First-principles data

α-quartz SiO2(10-10) with 7.6 vicinal silanols per nm², etch step (*O)2Si(OH)2 + H2O(g) + H2O(g) → (*O)Si(OH)3 + *OH + H2O(g) (H2O breaking the Si-O back bond, with a second H2O as the proton's relay; once the site has reacted with 1 H2O), 1.31 nm² cell by r2SCAN+rVV10 -> highest occupied energy level of the slab relative to vacuum after the reaction step and removal of any gaseous product -7.86 eV, vacuum-referenced energy of the slab's lowest unoccupied state after reaction and desorption of any volatile product -1.64 eV, outward surface dipole change per cell from before to after the step, with any gas-phase product removed 0.45 e Å
otherwise clean Si(001)-2×1, reaction SnCl3* → SnCl2* + Cl* (decomposition of an adsorbed fragment; the group's Cl moves to a surface Si atom that is three or more bonds from its site, and its Sn atom bonds to a surface Si atom that is three or more bonds from its site) at neighbouring atoms of two dimers in one row (Si-SnCl3 and Si-Cl), 2.36 nm² cell by r2SCAN+rVV10 (remark: its k-points omit Γ, so the gap may be too wide; the surface rearranged as it relaxed) -> position of the slab's highest filled level on the vacuum scale prior to the reaction step -5.10 eV, pre-reaction slab LUMO (vs. vacuum) -4.54 eV